First-principles data

Crystal  Case  Theory  Remark  Result
amorphous HfO2 with 6.7 OH per nm²  inhibitor layer of p-toluidine (bound by toluidine + OH* → C7H8N* + H2O), 1.19 nm² cell  HSE06-D3(BJ)//r2SCAN+rVV10  r2SCAN+rVV10 missed its lab check on layers' densities and losses; one patch of a glass that a learned potential made  reaction energy per added molecule (from 0 to 0.8 per nm²) 0.01 eV
clean TiN(100)  inhibitor layer of benzoic acid (bound by PhCOOH → C7H5O2* + ½ H2), 1.78 nm² of surface per supercell  RPBE//r2SCAN+rVV10  r2SCAN+rVV10 missed its lab check on layers' densities and losses; its electronic state is in doubt  reaction energy per added molecule (from 0 to 0.6 per nm²) -0.71 eV
clean Ru(10-10) surface  inhibitor layer of (dimethylamino)trimethylsilane (bound by SiMe3(NMe2) → SiC5H14N* + ½ H2), 0.92 nm² of surface per supercell  optB88-vdW//r2SCAN+rVV10  r2SCAN+rVV10 missed its lab check on layers' densities and losses; its electronic state is in doubt  reaction energy per added molecule (from 0 to 1.1 per nm²) -1.42 eV